Computed values

| compound | space group | system | method | result |
|---|---|---|---|---|
| Al₅Ga₂As₂Sb₅ | R3m | uniaxial strain ∥ [0001]: -1.2% | r2SCAN | elastic strain energy 1.365 meV atom⁻¹; axial stress under uniaxial loading (tensile positive) -1.331 GPa |
| Ga5PAsSb3 | R3m | +1.6% biaxial strain in the (10-10) plane | PET-OMAD-S (machine-learned potential) | elastic strain energy 4.325 meV atom⁻¹; half-trace of the in-plane stress tensor (compression negative) 1.682 GPa |